DFT results

When LiNaNbTaTe4 (C2/m) is calculated with SOGGA (remark: doubtful: it includes the strain energy of another functional's geometry), the energy of formation is -0.59 eV per atom. We ran DFT (PBEsol) on Ge2Nb2PdPt (Pmc21) and found that its energy of formation is -0.59 eV per atom. We ran DFT (PBEsol) on IrCo4 (I4/m) and found that its energy of formation is 0.04 eV per atom. We ran PET-OMAD-S (machine-learned potential) on CuAg3Ge2S6 (P1) and found that its energy of formation is -0.26 eV per atom. When BaO (P63/mmc) is calculated with SevenNet-l3i5 (machine-learned potential), the energy of formation is -2.50 eV per atom. Measurements on BaO (rock-salt, Fm-3m) find a formation enthalpy of -133.4 kcal/mol (298 K). When AuHgS (C2/m) is calculated with r²SCAN+rVV10 (remark: doubtful: it includes the strain energy of another functional's geometry), the energy of formation is -0.17 eV per atom. When AgMg2Y3 (P4/mmm) is calculated with hybrid DFT (HSE06) (remark: doubtful: it includes the strain energy of another functional's geometry), the energy of formation is -0.21 eV per atom. When Mg2Au3Ag3Hg (Cm) is calculated with MACE-MPA-0 (machine-learned potential), the energy of formation is -0.25 eV per atom. We ran DFT (r2SCAN) on Ca2AgCu3P4 (P-4m2) and found that its energy of formation is -0.55 eV per atom. We ran WC on hexagonal InO3Y (P63cm) (remark: doubtful: it includes the strain energy of another functional's geometry) and found that its energy of formation is -2.68 eV per atom. When O2Pb (Pnma) is calculated with DFT (PBEsol), the energy of formation is -0.84 eV per atom. In experiments on O2Pb (β, tetragonal, P42/mnm), the formation enthalpy is -276.6 kJ/mol (298 K). We ran PET-OMat-S (machine-learned potential) on Nb2Ru3V3 (Cmmm) and found that its energy of formation is -0.22 eV per atom. We ran DFT (LDA) on Cu2Ga2S2Se3Zn (Cm) and found that its energy of formation is -0.59 eV per atom. We ran DFT (r2SCAN) on Co2MoRh3RuTa (Pm) and found that its energy of formation is -0.21 eV per atom. When N3ScY2 (Cmc21) is calculated with DFT (LDA) (remark: doubtful: it includes the strain energy of another functional's geometry), the energy of formation is -1.98 eV per atom. When Pd4RhTi5 (P4/mmm) is calculated with rVV10 (remark: doubtful: it includes the strain energy of another functional's geometry), the energy of formation is -0.53 eV per atom.